{"formula": "Cu2Al3", "sg": "P-3m1", "case": "(10-10) facet, 7.2 Å film", "xc": "PBE+D3(BJ)", "remark": "doubtful: it includes the strain energy of another functional's geometry", "surface energy [J/m²]": 1.90}
{"formula": "SrCaN", "sg": "P2/m", "case": "(110) surface, 6.3 Å film", "xc": "AM05", "remark": "doubtful: it includes the strain energy of another functional's geometry", "surface energy [J/m²]": 0.72}
{"formula": "HfSnO4", "sg": "Cmmm", "case": "(100) surface, 10.2 Å film", "xc": "PW91", "remark": "doubtful: it includes the strain energy of another functional's geometry", "surface energy [J/m²]": 0.99}
{"formula": "hexagonal NiTe", "case": "(10-10) facet, 13.8 Å film", "xc": "DFT-PBEsol", "surface energy [J/m²]": 0.65}
{"formula": "alpha-quartz SiO2", "sg": "P3121", "case": "(10-10) surface, 5.7 Å film", "xc": "PW91", "remark": "doubtful: it includes the strain energy of another functional's geometry", "surface energy [J/m²]": 1.87, "observed": "surface energy = 1 J/m² (quartz, single crystal, (10-10) face)"}
{"formula": "fcc Ni", "case": "(001) facet, 6.9 Å film", "xc": "CHGNet 0.3.0 (machine-learned potential)", "surface energy [J/m²]": 1.97, "observed": "Ni (Fm-3m): mean surface energy = 1.73 J/m²"}
{"formula": "ScZr2C3", "sg": "I4/mmm", "case": "(001) facet, 20.8 Å film", "xc": "PET-OMAD-S (machine-learned potential)", "surface energy [J/m²]": 1.69}
{"formula": "NaBi", "sg": "P4/mmm", "case": "(110) facet, 7.3 Å film", "xc": "DFT-PBEsol", "remark": "doubtful: it includes the strain energy of another functional's geometry", "surface energy [J/m²]": 0.48}
{"formula": "rocksalt NiO", "case": "(001) facet, 8.4 Å film", "xc": "MACE-MPA-0 (machine-learned potential)", "remark": "not the ground state", "surface energy [J/m²]": 1.49}
{"formula": "CoNiAl2", "sg": "P4/mmm", "case": "(110) facet, 9.9 Å film", "xc": "MEAM (force field)", "surface energy [J/m²]": 1.49}
{"formula": "Ir4ZnAlB4", "sg": "C2/m", "case": "(110) facet, 8.5 Å film", "xc": "PET-OMat-S (machine-learned potential)", "surface energy [J/m²]": 1.81}
{"formula": "CuPt-ordered In0.5Ga0.5P", "case": "(11-20) facet, 6.0 Å film", "xc": "PET-OMat-S (machine-learned potential)", "surface energy [J/m²]": 0.64}